Ag$_2$CuO$_4$ (P2$_1$, monoclinic) by r2SCAN+U => modulus of elasticity in shear 40 GPa, elastic modulus 104 GPa
Na12Sr2Ca(CN2)9 (P-3m1) by r²SCAN => enthalpy of formation -0.73 eV per atom
(111)-oriented Ta$_3$Tc surface (P4/nmm, tetragonal) by r²SCAN => work function Φ 4.33 eV
chalcopyrite silver aluminum diselenide, carriers: both by HSE => HSE06 hole complexity factor 1.1, assured valence-band Fermi surface complexity factor N$_v$*K* from HSE06 1.1, minimum same-k energy spacing between the topmost valence band and the next near the valence band maximum in HSE06 0.19 eV, larger of the average electron and hole effective masses in HSE06 0.93 m_0
Be$_8$BC$_3$ (Pm$\bar{3}$m, cubic) by r²SCAN => modulus of elasticity in shear 193 GPa, elastic modulus 432 GPa
Ta$_2$Nb$_2$In (I4/mmm, tetragonal) by anisotropic Eliashberg theory in r2SCAN => T$_c$ (anisotropic Eliashberg, r2SCAN) 2.2 K
(110)-oriented Y$_2$Te$_3$S$_2$ surface (Cmcm, orthorhombic) by r²SCAN => γ$_{surf}$ 0.12 J m-2
Ag2CdSiO4 (I-4) by r²SCAN => calculated band-gap energy 0.25 eV
La$_3$NiIr$_2$P$_3$ (I4$_1$md, tetragonal), gap: HSE06, wavelength: 248, period: 100, width: 30, height: 150 by r2SCAN, with independent particles => real part of the film's complex refractive index at 248 nm 2.40, k (film, λ = 248 nm) 1.77
WOs (Pmma) by r²SCAN => calculated band-gap energy 0.00 eV [measured: WOs (phase not stated): band gap = 0 eV (a metal, no gap)]
PbAs$_2$Te$_4$ (C2/m, monoclinic) by r2SCAN+rVV10 => modulus of elasticity in shear 17 GPa, elastic modulus 41 GPa
HfTiNiPtSn2 (P3m1), temperature: 300 by Boltzmann equation in PET-MAD, on a structure that the potential relaxed and DFT didn't => average κ$_L$ at 300 K (MLIP, BTE) 7.14 W/(m·K), largest principal value of the lattice thermal conductivity tensor at 300 K (machine learning interatomic potential, phonon BTE) 8.14 W/(m·K), lowest directional lattice thermal conductivity at 300 K from the Boltzmann transport equation with a machine-learning interatomic potential 5.15 W/(m·K), anisotropy factor κ$_{lat}$(max)/κ$_{lat}$(min) at T = 300 K from the BTE with MLIP force constants 1.58, isotropic average of κ$_l$ at 300 K in the absence of isotopic disorder (MLFF-based Boltzmann transport calculation) 7.26 W/(m·K), MLIP-BTE average phonon linewidth normalized by frequency at 300 K 0.58 %
NbMoSi$_4$ (P4/mmm, tetragonal) by r²SCAN => mean atomic volume 14.0 Å³/atom
HfTe$_2$O$_8$ (P2$_1$, monoclinic) by r2SCAN+rVV10 => ρ$_{calc}$ 7.26 g/cm3, ΔE vs. competing phases 43 meV/atom, cohesive energy E$_c$ 4.89 eV per atom
orthorhombic silicon disulfide (Ibam, orthorhombic) by HSE06+D3 => enthalpy of formation -0.74 eV per atom [measured: formation enthalpy = -250.6 kJ/mol (298 K)]
rhodonite (manganese metasilicate) by r2SCAN+U (remark: the magnetic order is undecided) => maximum magnetic moment on an individual atom 4.26 μB, J$_s$ 0.20 T, energetic preference for ferromagnetism over the lowest-lying alternative ordering -6 meV per magnetic atom